DFT results

At the DFT (r2SCAN) level, an added Ar atom in CoSi2 in Fm-3m (having taken the site of one Co, which it pushed off) (remark: probably only metastable against splitting into two defects) shows a displacement of the Ar atom from the nearest ideal Co lattice site of 0.34 angstrom.
At the HSE06 ΔSCF level, an Al atom (bonded to 5 O at 1.82 to 2.06 Å; 2.3 Å from the defect's centre; 5.5 Å into the amorphous Al2O3 from the other interface) at an O vacancy (charge +2; 4.2 Å into the amorphous Al2O3 from the interface) in a stack of amorphous Al2O3 film on amorphous In3GaZn2O8 (remark: atoms' shifts narrowly missed their lab check; one small model of the interface; includes a wider rearrangement of the stack; an unsure alignment; the frozen core made Al's shifts 12% off in test molecules) shows a core-level shift (CLS) of Al 2p from its mean binding energy inside the pristine (defect-free) amorphous Al2O3 of 0.95 eV.
At the DFT (PBEsol) level, the band of the rock of AsH2 bonded to Ge (one mode per cell) at the reacting site after the step AsH3(g) → AsH2* + H* (at the two atoms of one dimer (bare Ge and bare Ge)) on clean Si(001)-2×1, with its top two layers of Ge (2.4 nm² cell) (remark: not checked against measurements; the product may have lower forms) shows an IR intensity per cell with the field normal to the surface of 2.8 km/mol.
At the rev-vdW-DF2 level, the band of the antisymmetric N-H stretch of NH2 bonded to Si (one mode per cell) at the reacting site after the step Ru(chd)(CO)3 → Ru(chd)(CO)2* + CO (chd = 1,3-cyclohexadiene) on β-Si3N4(0001) with 6.0 NH2/nm² and 6.0 NH/nm² (1.5 nm² cell) (remark: such values missed their lab check in r2SCAN+rVV10; the product may have lower forms) shows a harmonic vibrational wavenumber ν̃ of 3455 1/cm.
According to harmonic transition-state theory on rev-vdW-DF2, the reaction H2* → 2 H* on Al-terminated Al3Ta(110) precovered with 3.6 N(CH3)2 per nm² (1.4 nm² cell) (remark: this method missed its lab check on clean surfaces' barriers; the saddle is mainly another motion than the bond's breaking) has a log10 of the forward rate coefficient in s⁻¹ at 200 °C of 1.1, a log10 of the forward rate coefficient in s⁻¹ at 300 °C of 2.7, a log10 of the forward rate coefficient in s⁻¹ at 400 °C of 3.9, a log10(k_rev/s⁻¹) at 300 °C, per site at unit coverages of 0.3 and a log₁₀ of the reaction probability per gas-surface collision at 300 °C, without blocking by the layer of -9.1.
According to RPBE + harmonic transition-state theory on rescaled rev-vdW-DF2 geometries and vibrations, the inward B diffusion step at the RuAl(110) surface terminated by Al and Ru (1.3 B atoms/nm², from its most stable site on the surface to that up to 2.15 Å deep) (remark: not checked against measurements) has a log₁₀(k/s⁻¹) at 200 °C of 3.8, a log₁₀(k/s⁻¹) at 300 °C of 5.4 and a log₁₀(k/s⁻¹) at 400 °C of 6.5.
At the ωB97M-V/SMD//B3LYP-D4 level, the aqueous cleavage of the Si-O bond of Si-OH at a bridgehead of the cage Si(OSiH2O)3SiH (a cluster model of SiO2) by OH⁻ (3 further explicit waters, etchant at 1 mol/L, associative path) (remark: this method missed its lab check) shows a complexation free energy at 25 °C (reactant complex minus separated reactants) of -17.4 kJ mol⁻¹, a first transition-state free energy with respect to infinitely separated reactants (silicon–oxygen bond formation and hydrogen transfer, 25 °C) of 46.0 kJ mol⁻¹, a free energy of the adduct intermediate relative to the isolated reactants at 25 °C of 0.4 kJ mol⁻¹, a free energy of the second transition state (Si–O bond breaking) relative to the isolated reactants at 25 °C of 52.1 kJ mol⁻¹ and a Gibbs free energy change from the separated reactants to the product complex at 25 °C of -18.2 kJ mol⁻¹.
According to DFT (r2SCAN), Cu on Mg's site in MgZnO2 in Pmc21 (an ordered alloy) has a shortest Cu–O separation, defect charge +1 of 1.91 angstrom, an off-centre displacement of the Cu atom at charge +1 of 0.07 angstrom, a shortest Cu–O separation, defect charge 0 of 1.91 angstrom, an off-centre displacement of the Cu atom at charge 0 of 0.05 angstrom, a shortest Cu–O separation, defect charge -1 of 1.98 angstrom and an off-centre displacement of the Cu atom at charge -1 of 0.19 angstrom.
At the DFT (r2SCAN) level, defect complex of an oxygen vacancy and an added chlorine atom near the a-HfO2/a-SiO2 heterointerface (5.5 Å into the amorphous HfO2 from interface 1) (remark: one site in one model; a lower structure may be missing; not checked against measurements) shows a reaction energy of passivation with Cl2 as the atomic reservoir, EF at midgap of amorphous HfO2 (negative if exothermic) of -2.29 eV and a DFT reaction energy of HCl passivation with 1/2 H2 by-product, EF at mid-gap in amorphous HfO2 (negative values exothermic) of -1.32 eV.
According to transition-state theory with Eckart tunneling on ωB97M-V//ωB97X-D3(BJ), the gas-phase ligand exchange Rh(Me-amd)(CO)2 + Zn(C2H5)2 → Rh(C2H5)(CO)2 + Zn(Me-amd)(C2H5) (Me-amd: N,N'-dimethylacetamidinate) (remark: not checked against measurements; overstated, as the saddle lies below the reactants) has a log10 rate constant (cm3 molecule-1 s-1, 100 °C, high-P limit) of -16.4, a log10 rate constant (cm3 molecule-1 s-1, 200 °C, high-P limit) of -16.5, a log10 rate constant (cm3 molecule-1 s-1, 300 °C, high-P limit) of -16.4 and a log10 rate constant (cm3 molecule-1 s-1, 400 °C, high-P limit) of -16.4.
At the hybrid DFT (HSE06) level, a Ba-for-Ga substitution in luzonite Ga0.75Al0.25As (an ordered alloy) (remark: not checked against measurements) shows a highest stable charge q of 1 e and a lowest stable charge state q of -1 e.
At the RPBE//r2SCAN+rVV10 level, the reaction O-SiH3* + H2O → O-SiH2(OH)* + H2 (co-reactant's ligand exchange; following O-H* + SiH3(NiPr2) → O-SiH3* + HNiPr2; the grafted Si is bonded to one O of the surface) on hydroxylated α-phase Al2O3(0001) at 15.3 bridging OH per nm² (1.37 nm² cell) (remark: not checked against measurements) shows a reactant Ead (negative for exothermic adsorption) of -0.25 eV, a ΔE from infinitely separated reactants to infinitely separated products of -0.86 eV, a net energy change for adsorption plus surface reaction, starting from separated reactants and excluding product desorption of -0.83 eV and a volatile by-product desorption energy of -0.03 eV.